* an adlayer of C2H5 on Al/Ru-terminated RuAl(110), 1.01 nm² cell: rev-vdW-DF2 work function (7.9 per nm²) 3.32 eV, mean Bader charge per adsorbate (7.9 per nm²) -0.43 e, work function (8.9 per nm²) 3.60 eV, mean Bader charge per adsorbate (8.9 per nm²) -0.41 e
* NH3 overlayer on Al-terminated D023-ZrAl3(110), cell cross-section 1.47 nm^2: rev-vdW-DF2 work function (5.4 per nm²) 2.25 eV, mean Bader charge per adsorbate (5.4 per nm²) -0.21 e, work function (6.1 per nm²) 2.30 eV, mean Bader charge per adsorbate (6.1 per nm²) -0.23 e
* Cu3Al (Pmmn, No. 59), free-standing (001) nanofilm (thickness 0.89 nm), 8-layer slab, symmetric Al/Cu termination with the cut plane 0.77 Å above the nearest Cu layer beneath it, a shorter than b: RPBE on rescaled r2SCAN geometries (remark: this method missed its lab check on elements' work functions) work function 4.34 eV
* I-covered Ir(100) at a coverage of 3.4 I atoms/nm², starting from the clean surface, 1.18 nm^2 surface supercell: RPBE//r2SCAN+rVV10 (remark: r2SCAN+rVV10 missed its lab check on level shifts) work function 3.83 eV, change in work function from the unmodified surface -1.57 eV
* layer of adsorbed C2H5C5H4 on a Rh(100) slab, cell cross-section 1.82 nm^2: rev-vdW-DF2 work function (0.6 per nm²) 4.77 eV, mean Bader charge per adsorbate (0.6 per nm²) -0.14 e, work function (1.1 per nm²) 4.34 eV, mean Bader charge per adsorbate (1.1 per nm²) -0.20 e, work function (1.7 per nm²) 4.04 eV, mean Bader charge per adsorbate (1.7 per nm²) -0.25 e
* N-covered Nb(110) at a coverage of 9.8 N atoms/nm², starting from the clean surface, 0.92 nm^2 surface supercell: r2SCAN+rVV10 (remark: a rebuilt layer, which a real surface needn't reach; this method missed its lab check on level shifts) work function 3.82 eV, change in work function from the unmodified surface -0.87 eV
* Co (P63/mmc, No. 194), free-standing (0001) nanofilm (thickness 1.19 nm), slab of 6 atomic layers, ordered H adlayer (9.6 atoms/nm²) on the top surface: DFT (PBEsol) (remark: this method missed its lab check on elements' work functions) work function (mean of the top and bottom faces) 5.08 eV
* Ni2Si (Pnma), free-standing 1.75 nm thick (001) film, 30 atomic layers, both faces Ni-terminated and cut 0.64 Å above the next Si layer: PBEsol on rescaled r2SCAN geometries (remark: this method missed its lab check on elements' work functions) work function 4.77 eV
* Ni (Fm-3m), free-standing 1.73 nm thick (100) film, 10 atomic layers: DFT (PBEsol) (remark: this method missed its lab check on elements' work functions) work function 5.05 eV
* (010) face of orthorhombic NiSi (Pnma, b shortest), initially bare, with nitrogen adsorbed at an areal density of 10.6 atoms nm⁻², 1.13 nm^2 surface supercell: r2SCAN+rVV10 (remark: a rebuilt layer, which a real surface needn't reach; the starting surface has a lower form) work function 4.67 eV, change in work function from the unmodified surface -0.11 eV
* Os (P63/mmc, No. 194), free-standing (0001) nanofilm (thickness 0.65 nm), slab of 3 atomic layers, ordered N adlayer (7.7 atoms/nm²) on the top surface: r2SCAN meta-GGA (remark: this method missed its lab check on elements' work functions) work function (mean of the top and bottom faces) 5.70 eV
* adlayer of TiCp on Si/Ti-terminated Ti5Si3(0001), cell cross-section 1.44 nm^2: rev-vdW-DF2 (remark: the program warned about an electronic state) work function (0.7 per nm²) 4.30 eV, mean Bader charge per adsorbate (0.7 per nm²) 0.72 e, work function (1.4 per nm²) 3.96 eV, work function (2.8 per nm²) 3.84 eV
* PtAl2 (Fm-3m, No. 225), free-standing (110) nanofilm (thickness 1.46 nm), number of atomic layers N = 7: PBEsol on rescaled r2SCAN geometries (remark: this method missed its lab check on elements' work functions) work function 4.59 eV
* Ni2Al3 (P-3m1), free-standing 0.8 nm thick (11-20) film, 4 atomic layers: PBEsol on rescaled r2SCAN geometries (remark: this method missed its lab check on elements' work functions) work function 4.73 eV
* O-covered Ag(111) at a coverage of 10.4 O atoms/nm², starting from the clean surface, 0.86 nm^2 surface supercell: RPBE//r2SCAN+rVV10 (remark: a rebuilt layer, which a real surface needn't reach; r2SCAN+rVV10 missed its lab check on level shifts) work function 4.80 eV, change in work function from the unmodified surface 0.54 eV
* initially bare ZrN(100), after adsorbing 7.2 I per nm², 0.84 nm² cell: rev-vdW-DF2//r2SCAN+rVV10 work function 5.08 eV, change in work function from the unmodified surface 2.35 eV
* TaP (I41md, No. 109), free-standing (001) nanofilm (thickness 1.14 nm), 8 atomic planes, different top and bottom terminations (top: Ta), ordered array of 9 H adatoms per nm² on the upper surface: RPBE on rescaled r2SCAN geometries (remark: this method missed its lab check on elements' work functions) work function (mean of the top and bottom faces) 5.16 eV
* Br-covered Al(100) at a coverage of 9.4 Br atoms/nm², starting from the clean surface, 1.27 nm^2 surface supercell: r2SCAN+rVV10 (remark: a rebuilt layer, which a real surface needn't reach; this method missed its lab check on level shifts) work function 5.43 eV, change in work function from the unmodified surface 1.01 eV
* an adlayer of CH3C on Al-terminated NiAl(100), 1.0 nm² cell: rev-vdW-DF2 work function (7.0 per nm²) 3.83 eV, mean Bader charge per adsorbate (7.0 per nm²) -1.96 e, work function (8.0 per nm²) 3.89 eV, mean Bader charge per adsorbate (8.0 per nm²) -1.98 e
* Nb3Al (Pm-3n), free-standing 0.64 nm thick (110) film, 7 atomic layers, both faces Nb-terminated and cut 0.92 Å above the next Al layer: PBEsol on rescaled r2SCAN geometries (remark: this method missed its lab check on elements' work functions) work function 3.61 eV
* Cl-covered Pd(111) at a coverage of 3.8 Cl atoms/nm², starting from the clean surface, 0.79 nm^2 surface supercell: r2SCAN+rVV10 (remark: its electronic state is in doubt; r2SCAN+rVV10's magnetism here may be an artefact; this method missed its lab check on level shifts) work function 5.58 eV, change in work function from the unmodified surface 0.33 eV